First-principles data

F-terminated monoclinic HfO2(001) (7.6 bridging F/nm²), O atom (bonded to C, and to Hf of the surface; accepting an H bond from O) of intact adsorbed hexafluoroacetylacetone (enol), θ = 0.95 nm⁻² by r2SCAN ΔSCF on r2SCAN+rVV10 geometries (remark: its lab check passed, but had no case like this; one of several forms of this termination; the surface is metastable, as it has a lower form; at best metastable, as a reacted form is lower) => binding energy Eb of the oxygen 1s level with respect to the vacuum level of the surface without adsorbates (calibrated to one measured line) 537.31 eV, ΔEB(O 1s) relative to the substrate line 0.87 eV, O 1s initial-state shift vs. the substrate line 0.00 eV, O 1s core-level shift from the substrate line (final-state part only) 0.87 eV
GaAs(110) with one OH on each surface Ga atom and one H on each surface As atom, surface O atom (bonded to Ga, and to Si of the adsorbate; level with the adsorbate-free surface's top heavy atom) beside the adsorbed product of the step O-H* + Si2Cl6 → O-Si(SiCl3)Cl2* + HCl (SiCl3 = trichlorosilyl), θ = 0.74 nm⁻² by r2SCAN ΔSCF on r2SCAN+rVV10 geometries (remark: its lab check passed, but had no case like this; the surface is metastable, as it has a lower form; the product may have lower forms) => binding energy Eb of the oxygen 1s level with respect to the vacuum level of the surface without adsorbates (calibrated to one measured line) 535.91 eV